DFT results

Calculations on a H interstitial (H<sub>i</sub>) in Al1 N1 (defect charge +1, conc. 1E20 cm-3, temp. 300 K, relaxation-time approx., w/o free-carrier scattering) with PBEsol (partly with r²SCAN force constants) + T-matrix and Boltzmann transport (remark: the same calculation in r2SCAN missed its lab check on dopants that give free carriers; the defect's scattering is probably a little low; rough, as an atom is too loosely held to be harmonic) yield an upper cutoff frequency for 50% of the cumulative phonon thermal conductivity of 6.2 THz and a cutoff phonon mean free path for 50% accumulation of κ<sub>lat</sub> of 70 nm.
With PBEsol (partly with r²SCAN force constants) + T-matrix and Boltzmann transport, we obtain for C replacing O (C<sub>O</sub>) in argutite (GeO<sub>2</sub>) (1e20 neutral defects per cm³ at 300 K, in the relaxation time approximation) (remark: the same calculation in r2SCAN missed its lab check; the change in the bonds probably reaches beyond the atoms calculated) an upper cutoff frequency for 50% of the cumulative phonon thermal conductivity of 3.9 THz and a cutoff phonon mean free path for 50% accumulation of κ<sub>lat</sub> of 56 nm.
Calculations on Gd replacing Si (Gd<sub>Si</sub>) in 4H-SiC (4H, Si(k) site, q = -1, defect concentration 1×10²⁰ cm⁻³, T = 300 K, RTA, free-carrier scattering neglected) with HSE06 (partly with r²SCAN force constants) + T-matrix and Boltzmann transport (remark: the same calculation in r2SCAN missed its lab check on dopants that give free carriers; the defect's scattering is probably a little low; from a small supercell, whose images affect the defect strongly) yield an upper cutoff frequency for 50% of the cumulative phonon thermal conductivity of 5.8 THz and a cutoff phonon mean free path for 50% accumulation of κ<sub>lat</sub> of 88 nm.
With r²SCAN + T-matrix and Boltzmann transport, we obtain for Cr replacing B (Cr<sub>B</sub>) in cubic BN (defect density 1e20 cm-3, +1 charge state, 2 unpaired spins, 300 K, BTE-RTA, electron-phonon scattering not included) (remark: this method missed its lab check on dopants that give free carriers; the defect's scattering is probably a little low; leaves out scattering by the defect's spin or reorientation) an upper cutoff frequency for 50% of the cumulative phonon thermal conductivity of 11 THz and a cutoff phonon mean free path for 50% accumulation of κ<sub>lat</sub> of 99 nm.